{"compound": "Ba3Mn2Cd4Sb6", "space_group": "C2/m", "method": "r²SCAN+rVV10", "density ρ [g cm⁻³]": 6.02, "decomposition energy (negative if stable) [meV/atom]": 21, "cohesive energy (E_coh) [eV atom⁻¹]": 3.06}
{"compound": "orthorhombic Sm3SbO7", "space_group": "Amm2", "method": "r2SCAN meta-GGA", "density ρ [g cm⁻³]": 7.43, "decomposition energy (negative if stable) [meV/atom]": 10}
{"compound": "TiPt2", "space_group": "Immm", "method": "r2SCAN meta-GGA", "density ρ [g cm⁻³]": 15.90, "decomposition energy (negative if stable) [meV/atom]": 43, "cohesive energy (E_coh) [eV atom⁻¹]": 6.29, "electronic DOS g(EF) [per eV per atom]": 0.57}
{"compound": "BaInBi", "space_group": "P3m1", "method": "r2SCAN meta-GGA", "density ρ [g cm⁻³]": 6.70, "decomposition energy (negative if stable) [meV/atom]": 47, "cohesive energy (E_coh) [eV atom⁻¹]": 3.01}
{"compound": "tetragonal BaMg2Ge2", "space_group": "I4/mmm", "method": "r2SCAN meta-GGA", "density ρ [g cm⁻³]": 4.45, "decomposition energy (negative if stable) [meV/atom]": -13, "cohesive energy (E_coh) [eV atom⁻¹]": 3.20, "electronic DOS g(EF) [per eV per atom]": 0.18}
{"compound": "monoclinic Tl3CuO2", "space_group": "C2/c", "method": "BEEF-vdW", "density ρ [g cm⁻³]": 7.96}
{"compound": "monoclinic NaPb2SbTe4", "space_group": "Cm", "method": "r²SCAN+rVV10", "density ρ [g cm⁻³]": 6.78, "decomposition energy (negative if stable) [meV/atom]": 8, "cohesive energy (E_coh) [eV atom⁻¹]": 3.02}
{"compound": "triclinic (HF)4(ClF)", "space_group": "P1", "method": "r²SCAN+D4", "density ρ [g cm⁻³]": 1.72}
{"compound": "RbIn4", "space_group": "I4/mmm", "method": "r2SCAN meta-GGA", "density ρ [g cm⁻³]": 5.83, "decomposition energy (negative if stable) [meV/atom]": -36, "cohesive energy (E_coh) [eV atom⁻¹]": 2.31, "electronic DOS g(EF) [per eV per atom]": 0.33}
{"compound": "rhombohedral NaHf3P4", "space_group": "R-3m", "method": "r2SCAN meta-GGA", "density ρ [g cm⁻³]": 7.26, "decomposition energy (negative if stable) [meV/atom]": 19, "cohesive energy (E_coh) [eV atom⁻¹]": 5.40, "electronic DOS g(EF) [per eV per atom]": 0.21}
{"compound": "BaAl2TeI6", "space_group": "P1", "method": "r2SCAN meta-GGA", "density ρ [g cm⁻³]": 4.06, "decomposition energy (negative if stable) [meV/atom]": 24, "cohesive energy (E_coh) [eV atom⁻¹]": 3.04}
{"compound": "Hf2GeO6", "space_group": "Imm2", "method": "r2SCAN meta-GGA", "density ρ [g cm⁻³]": 8.69, "cohesive energy (E_coh) [eV atom⁻¹]": 6.71}
{"compound": "trigonal Sc2Ta4O2Se11", "space_group": "P-3m1", "method": "r²SCAN+rVV10", "density ρ [g cm⁻³]": 7.52, "decomposition energy (negative if stable) [meV/atom]": 173, "cohesive energy (E_coh) [eV atom⁻¹]": 5.38, "electronic DOS g(EF) [per eV per atom]": 0.26}
{"compound": "SrPt", "space_group": "P63/mmc", "method": "DFT (PBE)", "density ρ [g cm⁻³]": 8.33, "decomposition energy (negative if stable) [meV/atom]": -23, "cohesive energy (E_coh) [eV atom⁻¹]": 4.39, "electronic DOS g(EF) [per eV per atom]": 0.34}
{"compound": "hexagonal gallium nitride", "method": "r²SCAN+rVV10", "density ρ [g cm⁻³]": 6.15, "cohesive energy (E_coh) [eV atom⁻¹]": 4.63, "lab value": "density = 6.1 g/cm³ (298 K), cohesive energy = 4.48 eV per atom (wurtzite)"}
{"compound": "rhombohedral CsTa(BO3)2", "space_group": "R3m", "method": "r2SCAN meta-GGA", "density ρ [g cm⁻³]": 4.53, "cohesive energy (E_coh) [eV atom⁻¹]": 6.55}
{"compound": "hexagonal ThRhSi", "space_group": "P63/mmc", "method": "r2SCAN meta-GGA", "density ρ [g cm⁻³]": 9.70, "decomposition energy (negative if stable) [meV/atom]": 36, "cohesive energy (E_coh) [eV atom⁻¹]": 6.38, "electronic DOS g(EF) [per eV per atom]": 1.04}
{"compound": "ThCr2Si2-type LaCo2Si2", "method": "r2SCAN meta-GGA", "density ρ [g cm⁻³]": 6.41, "decomposition energy (negative if stable) [meV/atom]": -67, "cohesive energy (E_coh) [eV atom⁻¹]": 5.20, "electronic DOS g(EF) [per eV per atom]": 0.58}
{"compound": "monoclinic Ba2AcN2I", "space_group": "Pc", "method": "r2SCAN meta-GGA", "density ρ [g cm⁻³]": 6.51, "decomposition energy (negative if stable) [meV/atom]": 21, "cohesive energy (E_coh) [eV atom⁻¹]": 4.32}
{"compound": "hexagonal Pt3Hg2Tl", "space_group": "P6/mmm", "method": "DFT (PBEsol)", "density ρ [g cm⁻³]": 15.92, "electronic DOS g(EF) [per eV per atom]": 0.341}
{"compound": "Zn2CoMoO6", "space_group": "R3", "method": "r²SCAN+U", "density ρ [g cm⁻³]": 5.92, "decomposition energy (negative if stable) [meV/atom]": 69}
{"compound": "monoclinic mercury(I) sulfate (Hg2SO4)", "space_group": "C2/c", "method": "r²SCAN+D4", "density ρ [g cm⁻³]": 6.77}
{"compound": "orthorhombic aluminum monoselenide (AlSe)", "space_group": "Pnnm", "method": "r2SCAN meta-GGA", "density ρ [g cm⁻³]": 3.30, "decomposition energy (negative if stable) [meV/atom]": 76, "cohesive energy (E_coh) [eV atom⁻¹]": 3.82}
{"compound": "Sb2O3", "space_group": "R32", "method": "r2SCAN meta-GGA", "density ρ [g cm⁻³]": 4.32, "decomposition energy (negative if stable) [meV/atom]": 98, "cohesive energy (E_coh) [eV atom⁻¹]": 4.03, "lab value": "Sb2O3 (phase not stated): density = 5.75 g/cm³ (specific gravity of pigment), cohesive energy = 4.0547 eV per atom (0 K)"}
{"compound": "hexagonal HfZr5", "space_group": "P-62m", "method": "r2SCAN meta-GGA", "density ρ [g cm⁻³]": 7.53, "decomposition energy (negative if stable) [meV/atom]": 27, "cohesive energy (E_coh) [eV atom⁻¹]": 5.79, "electronic DOS g(EF) [per eV per atom]": 0.75}
{"compound": "LaMgNi4", "space_group": "F-43m", "method": "r2SCAN meta-GGA", "density ρ [g cm⁻³]": 7.45, "decomposition energy (negative if stable) [meV/atom]": -11, "cohesive energy (E_coh) [eV atom⁻¹]": 4.28, "electronic DOS g(EF) [per eV per atom]": 0.63}
{"compound": "triclinic PbPtF8", "space_group": "P-1", "method": "r²SCAN+rVV10", "density ρ [g cm⁻³]": 7.12, "decomposition energy (negative if stable) [meV/atom]": 5, "cohesive energy (E_coh) [eV atom⁻¹]": 3.41}
{"compound": "cubic MgSc2O4", "space_group": "Fd-3m", "method": "r2SCAN meta-GGA", "density ρ [g cm⁻³]": 3.54, "decomposition energy (negative if stable) [meV/atom]": 45, "cohesive energy (E_coh) [eV atom⁻¹]": 6.58}
{"compound": "orthorhombic Mo3C2", "space_group": "Immm", "method": "r²SCAN+rVV10", "density ρ [g cm⁻³]": 8.96, "decomposition energy (negative if stable) [meV/atom]": 103, "cohesive energy (E_coh) [eV atom⁻¹]": 6.74, "electronic DOS g(EF) [per eV per atom]": 0.58}
{"compound": "Y4ScSi3", "space_group": "P-31m", "method": "r2SCAN meta-GGA", "density ρ [g cm⁻³]": 4.26, "decomposition energy (negative if stable) [meV/atom]": 0, "cohesive energy (E_coh) [eV atom⁻¹]": 5.10, "electronic DOS g(EF) [per eV per atom]": 0.56}
{"compound": "monoclinic CuIr2Te4", "space_group": "P2/m", "method": "r2SCAN meta-GGA", "density ρ [g cm⁻³]": 10.08, "decomposition energy (negative if stable) [meV/atom]": 79, "cohesive energy (E_coh) [eV atom⁻¹]": 4.11, "electronic DOS g(EF) [per eV per atom]": 0.24}
{"compound": "trigonal Al2UO6", "space_group": "P-31m", "method": "r2SCAN meta-GGA", "density ρ [g cm⁻³]": 6.87, "decomposition energy (negative if stable) [meV/atom]": 14, "cohesive energy (E_coh) [eV atom⁻¹]": 6.56}